Calculated properties

Crystal & Symmetry & System & Theory & Remark & Result \\
\hline
rhombohedral YOF & - & Co-on-Y substitution & HSE06 & - & r_min(Co–O), charge state q = -2 1.96 Å; off-centre displacement of the Co atom at charge -2 0.96 Å; r_min(Co–O), charge state q = -3 2.01 Å; off-centre displacement of the Co atom at charge -3 1.22 Å \\
clean (101) facet of anatase-phase TiO2 & - & ordered monolayer of the carboxylic acid C7H5F9O2 (R-COOH → RCOO* + H*, R = 1H,1H,2H,2H-perfluorohexyl, H* on a surface anion), 2.58 molecules/nm², 1 per cell & rev-vdW-DF2 & this kind of calculation missed its lab check & monolayer thickness d between the uppermost atoms of the uncoated substrate and of the molecules, neglecting H 7.3 Å \\
gas-phase ligand exchange NiH(tmeda)Cl + SiH4 → NiH2(tmeda) + SiH3Cl & - & tmeda: tetramethylethylenediamine & ωB97X-D3(BJ) & - & Si–H interatomic distance for the bond undergoing reaction in the second reactant 1.48 Å; Mayer bond order of the second reactant's reacting silicon–hydrogen bond 0.96; Hirshfeld partial charge on the Si atom of the second reactant 0.29 e \\
an extra Ir atom in amorphous silicon oxycarbide with 9% C and no H & - & charge -1, Fermi level at mid-gap, mean over cells' lowest sites & DD-PBE0 on r2SCAN geometries & not checked against measurements; the glass is a bond-switching model; the glass settled further in some cells & solution energy referenced to the isolated Ir atom -2.08 eV \\
Si2CN4 & Aea2, #41 & Cu-on-Si substitution & DD-RSH-CAM & less sure for a partly filled d or f shell; this method missed its lab check & (+2/+1) charge transition level above the VBM 1.68 eV; (+2/+1) charge transition level below the CBM 5.78 eV; (+1/−1) charge transition level above the VBM 2.04 eV; (+1/−1) charge transition level below the CBM 5.42 eV; (−1/−2) charge transition level above the VBM 2.71 eV; (−1/−2) charge transition level below the CBM 4.75 eV \\
fluorinated Y2O3(111) surface of the bixbyite phase at a F coverage of 3.1 nm⁻² & - & reaction YH* + F* + SiH4(g) → YH2* + SiH3F(g) at a top Y atom (originally bonded to 3 O and 3 F), 1.94 nm² slab cell & ωB97M-V//r2SCAN+rVV10 & not checked against measurements & reaction energy of the ligand's uptake 1.28 eV \\
ZrF3I + HI → ZrF2I2 + HF (gas-phase protonolysis) & - & - & ωB97X-D3(BJ) & - & ΔS‡(298 K, 1 bar) relative to separated reactants on the singlet surface -139.1 J/(mol K); ΔE_ZPE (singlet TS minus separated reactants) -0.4 kJ/mol \\
bare m-ZrO2(-111) & - & band of the rock of CH3 bonded to Si (mixed with the antisymmetric Si-C stretch of CH3 bonded to Si; the lower in wavenumber of 2 such; 2 modes per cell) at the reacting site after the step SiMe3(NMe2) → SiMe3* + NMe2*, 1.3 nm² per periodic cell & r2SCAN+rVV10 & such values missed their lab check in r2SCAN+rVV10; the product may have lower forms & harmonic wave number of the lowest-energy mode in the band 750 cm-1; harmonic wavenumber of the highest mode in the band 756 cm-1 \\
elementary step RhCl3* → RhCl2* + Cl* on CH3-covered Rh(111) with 7.0 preadsorbed CH3 per nm² & - & slab cell with a surface area of 1.01 nm² & r2SCAN+rVV10//rev-vdW-DF2 & the same calculation in rev-vdW-DF2 missed its lab check on clean surfaces' barriers; the saddle has no imaginary mode on a rigid slab; the slab's lower magnetic state isn't used; the clean surface's value is doubtful & transition-state energy relative to that on the clean surface, both referenced to the gas phase 1.84 eV \\
RhAl & Pm-3m, #221 & under uniaxial tension along [100], all other stress components relaxed & PBEsol & past the first instability in r2SCAN & true stress at 27.5% tensile strain 27.4 GPa; true stress at 30% tensile strain 29.5 GPa; true stress at 32.5% tensile strain 31.7 GPa; true stress at 35% tensile strain 33.9 GPa; true stress at 37.5% tensile strain 36.0 GPa; true stress at 40% tensile strain 38.0 GPa \\
amorphous InZnO_x (In/Zn = 1/3) & - & In atom (neighbours O at 2.14, 2.16, 2.19, 2.26, 2.32 and 2.37 Å; nearest metal Zn at 3.03 Å; 2.49 Å from the defect) at interstitial H (charge +1; as a hydroxyl; nearest metals Zn at 2.3 Å, In at 2.5 Å, In at 2.5 Å, In at 2.7 Å and In at 2.8 Å) & LAK ΔSCF on r2SCAN geometries & not checked against measurements; a learned potential made the glass; without the cell's charged background, about 0.2 eV higher per unit of positive charge & In 3d core-level binding energy shift relative to the In average in the defect-free film 0.43 eV \\
ZnSe & - & Ge-on-Zn substitution, spin magnetic moments of 1 and 0 μB in charge states +1 and 0, respectively & r2SCAN & such values missed their lab check & reorganisation energy λ for q = +1, starting at the q = 0 equilibrium geometry 0.37 eV; Huang–Rhys factor for lattice relaxation after the charge-state change 0 → +1, evaluated in charge state +1 18; effective phonon energy ħΩ in charge state +1, along the +1/0 configuration coordinate 19 meV; reorganisation energy λ for q = 0, starting at the q = +1 equilibrium geometry 0.40 eV; Huang–Rhys factor for lattice relaxation after the charge-state change +1 → 0, evaluated in charge state 0 20; effective phonon energy ħΩ in charge state 0, along the +1/0 configuration coordinate 19 meV \\
amorphous In-Ga-Zn oxide (In:Ga:Zn = 1:4:1) & - & In atom (bonded to 5 O; 3.96 Å from the defect) at an O vacancy holding one H (charge -1; as H on metal; the missing O was bonded to 1 In and 2 Ga; nearest metals In at 1.8 Å, Ga at 1.8 Å, Ga at 2.4 Å, Ga at 3.2 Å and Ga at 3.3 Å) & LAK on r2SCAN geometries & such values missed their lab check, which had only other elements; a learned potential made the glass; metals trap two of the electrons, and in HSE06 such forms are almost never as stable as charge +1 & C_Q (e²qQ/h) of ¹¹⁵In -146 MHz \\
ordered Mg0.25Zn0.75Se & P-43m, #215 & Pt-on-Zn substitution, alloy with ordered site occupancies & DD-RSH-CAM & spin-orbit coupling matters here, and is left out; less sure for a partly filled d or f shell & (+1/0) charge transition level above the VBM 0.95 eV; (+1/0) charge transition level below the CBM 2.42 eV; (0/−1) charge transition level above the VBM 2.01 eV; (0/−1) charge transition level below the CBM 1.36 eV; (−1/−2) charge transition level above the VBM 2.98 eV; (−1/−2) charge transition level below the CBM 0.39 eV \\
reaction Hf(CH3)Cp2* → Hf(CH3)(Cp)* + (Cp)* on Si-terminated HfSi(210) (axes b < c < a) & - & - & RPBE//rev-vdW-DF2 & - & energy barrier for the surface reaction from the adsorbed initial state 0.15 eV \\
gaseous PCl2(NEt2) & - & name: dichloro(diethylamino)phosphine & CCSD(T)//ωB97X-D3(BJ) & not checked against measurements & VIE 9.17 eV; electron affinity (adiabatic) 0.78 eV; vertical detachment energy of the anion 3.07 eV \\
V-substituted 2H-WSe2 (P63/mmc, 12.5% of the W sublattice, 2.0×10²¹ dopants/cm³) & - & non-SOC calculation, bulk layered phase, ordered array of charge-neutral dopants, undoped lattice constants from r2SCAN+rVV10 & LAK on r2SCAN+rVV10 geometries & the same calculation in HSE06 missed its lab check & c-axis optical mass m*_opt (undoped host, rigid bands, same hole concentration) 1.44 m_e; optical effective mass perpendicular to the c axis of the undoped host in the rigid-band approximation at the same hole concentration 0.738 m_e \\
sapphire (Al2O3) & - & Cl-on-O substitution next to a Cl-on-O substitution, +1 charge state, S = 1/2, symmetry close to C1 & DD-PBE0 on HSE06 geometries & this charge is never the stable one & total net spin on aluminum atoms 0.56 electrons; total net spin on chlorine atoms 0.00 electrons; total net spin on oxygen atoms 0.43 electrons \\
amorphous oxide with a metal composition of In:Ga:Zn = 1:2:1 & - & Ga atom (bonded to 4 O; 3.85 Å from the defect) at interstitial H (charge -1; as a hydroxyl; nearest metals In at 2.5 Å, Zn at 2.6 Å, In at 2.7 Å, In at 2.7 Å and Zn at 2.8 Å) & r2SCAN & not checked against measurements; a learned potential made the glass; it may ionize in a larger cell; metals trap two of the electrons, and in HSE06 such forms are almost never as stable as charge +1; includes a lasting rearrangement of the glass; without the cell's charged background, about 0.2 eV higher per unit of positive charge; with the core hole its sign may differ & initial-state chemical shift of the Ga 1s binding energy from its mean in the defect-free film -0.02 eV; defect-induced initial-state shift in the Ga 1s binding energy of the same atom 0.04 eV \\
bare β-Ga2O3(010) & - & C atom (bonded to H and 2 C; one of 4 alike) of intact adsorbed HfCp(NMe2)3, coverage 0.73 per nm² & r2SCAN on r2SCAN+rVV10 geometries & the surface is metastable, as it has a lower form; partly dissociated, with a bond stretched by over 18%; a bond of the surface opens & Q_Bader of C (ground state) -0.01 e; q_Bader(C) with the core hole (hole charge included) -1.24 e; extra electrons in the adsorbate's Bader volumes with the core hole relative to the ground state (overestimate of charge transfer) 0.21; peak-to-peak variation of the initial-state carbon 1s shift among like atoms 0.23 eV \\
O vacancy near the Al2O3/Ga-terminated GaAs(001) interface & - & 0.1 Å into the amorphous Al2O3 from interface 2, the lower cation-terminated (001) face of GaAs against Al2O3, at a site bonded to 1 Al + 2 Ga & HISS & one site in one model; shallow levels aren't counted; a lower structure may be missing & energetically favoured charge state with EF at the top of the GaAs valence band 2 e; q(EF = E_CBM), GaAs 0.00 e \\
otherwise clean Si0.5Ge0.5(001)-2×1, strained to the lattice of Si (−2.0%) & - & reaction SbH* → Sb* + H* (decomposition of an adsorbed fragment; the group's H moves to a surface Si atom that is two bonds from its site) bridging the two atoms of one dimer (Si and Si), 2.36 nm² cell & rev-vdW-DF2//r2SCAN+rVV10 & not checked against measurements; one random arrangement of the alloy & net energy change on reaction, ΔE -0.18 eV; ΔE to the best-site product found -0.10 eV \\
low-cristobalite SiO2(101) (single-silanol coverage: 4.9 nm⁻²) & - & band of the antisymmetric C-H stretch of CH3 bonded to Si (6 modes per cell) at the reacting site before the step O-SiMe3* + ZrCl4 → O-ZrCl3* + SiMe3Cl (earlier: SiMe3(NMe2) binds at O-H and loses NMe2 as HNMe2), 1.6 nm² per periodic cell & r2SCAN+rVV10 & - & mean bond distance of the stretching bonds 1.095 Å; bond-parallel Cartesian force constant k∥ between the two bonded atoms 30.0 eV/Å² \\
ZrN & Fm-3m, #225 & Fe in solid solution, element-rich limits at μi = μi(pure element) or where a vacancy formation energy reaches zero, other compounds neglected & r2SCAN & this method missed its lab check & Q (V_Zr mechanism, equilibrium, Zr-rich, from the most stable site) 5.33 eV; activation energy for N-vacancy-mediated diffusion at equilibrium under Zr-rich conditions, referenced to the most stable site 2.79 eV; activation energy for Zr-vacancy-mediated diffusion at equilibrium under N-rich conditions, referenced to the most stable site 2.98 eV; Q (V_N mechanism, equilibrium, N-rich, from the most stable site) 9.30 eV \\